Q: What does HSE06 give for Cu-for-Si substitution near the SiO2/Si(001) interface (Si side of interface 1, d = 3.6 Å) (remark: one site in one model; shallow levels aren't counted)?
A: The stable charge state q for EF = EV (Si) is 0.00 e and the q(EF = EC), Si is -1 e.

Task: estimate the TASK result for a silicon monovacancy near the interface of Al2O3 with the (001) face of silicon (4.6 Å into the Si from interface 2, the lower (001) face of Si against Al2O3, at a site bonded to 4 Si) (remark: one site in one model; shallow levels aren't counted; a nearby site is lower; a lower state of another sort isn't counted).
Answer: stable charge state q for EF = EV (Si) 0.00 e and q(EF = EC), Si -2 e

Task: estimate the HSE06 result for an interstitial H atom near the interface of a Si4O5N2 layer on Si(001) (depth of 0.0 Å in amorphous Si4O5N2 from interface 1, 1 Si neighbor(s) in charge state +1, 1 Si neighbor(s) in charge state -1) (remark: one site in one model; shallow levels aren't counted; includes a wider rearrangement of the stack; its rebonding leaves an atom further out short of a bond).
Answer: stable charge state q for EF = EV (Si) 1 e and q(EF = EC), Si -1 e

Q: What does HSE06 give for the P_Si–H complex near the Si(001)/HfSiO4 interface (d = 3.2 Å into Si, interface 1: upper Si(001)/HfSiO4) (remark: one site in one model; shallow levels aren't counted; its depth differs with its charge)?
A: The stable charge state q for EF = EV (Si) is 2 e and the q(EF = EC), Si is 0.00 e.